Computed values

When copper (Cu) is calculated with GGA-PBE, the elastic stiffness c44 is 78.44 GPa. In the lab, it shows a C44 of 75.8 GPa (fcc).
We ran GFN1-xTB (tight binding) on tungsten(IV) sulfide (WS2) in P-3m1 and found that its density of states within about 0.2 eV of the Fermi energy is 0.381 states/eV per atom, its mean Fermi speed is 4.401 10⁵ m/s, its modulus of rigidity (Hill average) is 39.79 GPa, its Young's modulus E in the Hill approximation is 98.28 GPa, its energy difference ΔE with respect to the trigonal prismatic 2H phase is 262.3 meV per atom and its Poisson's ratio ν_H in the Hill approximation is 0.235. In experiments on WS2 (P63/mmc), the Young's modulus is 302.4 GPa (monolayer).